DFT results

PBEsol run on Zn_6/θ-TaN(0001) with 1 ML NH occupying the next N sites, best structure from the search, no reaction with the substrate (remark: the same calculation in r2SCAN+rVV10 missed its lab check; includes a change of depth between the clusters; a larger cell may hold a lower, longer shape; an idealized termination) finished: dissociation energy into adsorbed 4-atom and 2-atom clusters = 1.62 eV
rev-vdW-DF2 run on 6-atom Mg cluster on H-covered Si(100)-(2×1), each dimer atom bearing one H, best structure from the search, no reaction with the substrate (remark: the same calculation in r2SCAN+rVV10 missed its lab check; includes a change of depth between the clusters; a larger cell may hold a lower, longer shape; rests on an intact structure that is metastable against reacting with the surface) finished: dissociation energy into adsorbed 4-atom and 2-atom clusters = 0.60 eV, dissociation energy into adsorbed 3-atom and 3-atom clusters = 0.51 eV